DFT results

1. a-HfO2 slab with 6.7 surface OH per nm², reaction O-H* + Hf(MeCp)2Me(OMe) → O-Hf(MeCp)2(OMe)* + CH4 (Hf(MeCp)2Me(OMe) = methoxo(methyl)bis(methylcyclopentadienyl)hafnium) at a full inhibitor layer of bis(dimethylamino)dimethylsilane (bound by SiMe2(NMe2)2 + H* → SiC4H12N* + C2H7N; 1.7 per nm²), 1.19 nm² cell: rev-vdW-DF2//r2SCAN+rVV10 (remark: not checked against measurements; a surface atom is drawn up, over an unknown barrier; one patch of a glass that a learned potential made; the separated products may be too high) reaction energy from the separated reactants to the separated products -0.60 eV
2. reaction MoO(Cp)* → MoO* + (Cp)* on Mo(321): rev-vdW-DF2 (remark: this method missed its lab check) activation barrier relative to the adsorbed reactant 0.45 eV
3. Ir (space group Fm-3m), N interstitial migration, at the highest saddle for diffusion in three dimensions, N next to 3 Ir: r2SCAN energy ħω of the lower of the two N modes transverse to the diffusion path (frozen lattice) 89 meV, higher vibrational energy ħω of N perpendicular to the migration path (host atoms fixed) 89 meV
4. TiN(111), with a full layer of O in the places of the next N, and H on one O in three, C atom (in C7H18NSi, which has no bond to the surface; bonded to 2 H, N and C; one of 2 alike) of reacted trimethyl(pyrrolidino)silane (turned into C7H18NSi (with H from the slab, with no bond to the surface)), coverage 1.08 per nm²: PBEsol ΔSCF on r2SCAN+rVV10 geometries (remark: its lab check passed, but had no case like this; an idealized termination; other products may be lower; the hole is probably overscreened in this small cell; a charge-transfer final state, so the main line may lie higher) BE(C 1s) relative to the Fermi edge with single-line experimental calibration 287.46 eV
5. bond scission in Mo(HI)NI2* to give MoNI2* and HI* on a β-Mo2N(001) slab terminated by Mo and N atoms: r2SCAN+rVV10//rev-vdW-DF2 (remark: the same calculation in rev-vdW-DF2 missed its lab check; a lower path, on which other bonds change too, may exist; only an estimate, as no saddle converged) activation barrier relative to the adsorbed reactant 0.76 eV
6. amorphous SiO2 with 4.1 OH per nm², N atom (in C6H14NSi; bonded to 2 C and Si; accepting an H bond from O) of the adsorbed product of the step O-H* + SiMe3(NC4H8) → O-SiMe2(NC4H8)* + CH4, coverage 0.69 per nm²: HSE06 ΔSCF on r2SCAN+rVV10 geometries (remark: its lab check passed, but had no case like this; one small patch, and a learned potential made the glass; the surface is metastable, as it has a lower form; the product may have lower forms) N 1s core-electron binding energy (CEBE) from the adsorbate-free substrate's vacuum level on a scale anchored to one measured line 404.26 eV
7. fluorine-doped silicate glass (SiOF) with 7 at% F (Si36F8O68 supercell), reaction Si-O + H2 → Si-H + H-O of one molecule with one Si-O bond, at one 1.62 Å bond picked as typical, with the attacked Si bonded to 4 O, and the leaving O to 2 Si at an angle of 128° to the bond: transition-state theory on r2SCAN+rVV10 (remark: not checked against measurements; the glass is a bond-switching model; may be several orders of magnitude too high; a higher saddle may lie on the way; no tunnelling or back reaction) base-10 logarithm of the unimolecular rate constant in s⁻¹ for reaction of the pre-reactive complex at 25 °C -38.9, log10 of the number of reactions per bond per second at 25 °C when equilibrated with the gas at 1 bar -40.0
8. bare Ge(100), with buckled dimers (p(2×2)), etch step SF4(g) → F (on 1 Ge) + SF3 (on 1 Ge) (SF4 breaking its S-F bond), 1.28 nm² cell: rev-vdW-DF2//r2SCAN+rVV10 (remark: not checked against measurements) pre-reaction adsorption energy (negative = favorable) -0.53 eV, ΔE_rxn from isolated reactants to product -2.50 eV
9. O-site vacancy in a low-density amorphous InGaZnO4 model (4.75 g/cm³), mean over samples: HSE06 (remark: a learned potential made the glass; not checked against measurements) long-range migration barrier from the lowest-energy site, charge state +2 1.62 eV
10. gas-phase reaction Fe(C4H6)(CO)3 → Fe(CO)3 + butadiene, C4H6: butadiene: PBE0-D3(BJ) closest Fe···C distance to the leaving ligand in the undissociated reactant 2.039 Å, upper end of the range of Fe–C distances to the leaving ligand in the optimized reactant structure 2.081 Å, total Wiberg-Mayer bond index to the leaving ligand 1.48, q_Bader(leaving ligand) in the reactant -0.27 e, ΔE_elec for dissociation into unrelaxed fragments 431 kJ mol⁻¹
11. the reaction CH3N(CH)CH2* → CH3N(CH)CH* + H* on Al/Rh-terminated RhAl(110): RPBE//rev-vdW-DF2 activation barrier relative to the adsorbed reactant 0.90 eV
12. gas-phase reaction HfCp2Cl2 + SiH(NH2)3 → HfHCp2Cl + SiCl(NH2)3, second reactant: a molecular model of a hydride on nitride; surface modeled: silicon nitride: r2SCAN-D4//ωB97X-D3(BJ) (remark: not checked against measurements) enthalpy of activation at 298 K (singlet pathway, from separated reactants) 80.4 kJ mol⁻¹
13. free pair of neutral iridium and mercury atoms, lowest electronic state found, spin-unrestricted: scalar-relativistic r2SCAN ⟨S**2⟩ at r = 1 Å 0.76, ⟨S**2⟩ at r = 1.1 Å 0.77, ⟨S**2⟩ at r = 1.2 Å 1.19, ⟨S**2⟩ at r = 1.3 Å 0.85, ⟨S**2⟩ at r = 1.4 Å 0.76, ⟨S**2⟩ at r = 1.5 Å 0.77
14. CH2CHCHC adsorbed on the Rh (111) facet: RPBE//rev-vdW-DF2 (remark: the same calculation in rev-vdW-DF2 missed its lab check) ΔE_f [CH4(g)/H2(g) reference] 4.74 eV
15. amorphous 5:1:3 indium-gallium-zinc oxide, O atom (neighbours In at 2.07 Å (which has 5 O), In at 2.09 Å (6 O), In at 2.20 Å (6 O); 3.6 Å from the defect) at an O vacancy (charge 0; the missing O was bonded to 2 In, 1 Ga and 1 Zn; nearest metals In at 1.6 Å, In at 2.0 Å, Zn at 2.5 Å, Ga at 2.8 Å and Zn at 3.6 Å): LAK ΔSCF on r2SCAN geometries (remark: not checked against measurements; a learned potential made the glass) O 1s BE shift vs. mean O BE of the defect-free film -0.38 eV
16. Si-terminated MnP-type RhSi(011) with one Si atom replaced by O at a depth of 4.2 Å, axes b < a < c, O relaxes off the site: r2SCAN+rVV10 on rescaled rev-vdW-DF2 geometries (remark: the same calculation in rev-vdW-DF2 missed its lab check on pure metals) incorporation energy of O in place of Si (vs. gaseous H2O less H2 for O, crystalline Si for the removed atom) 3.94 eV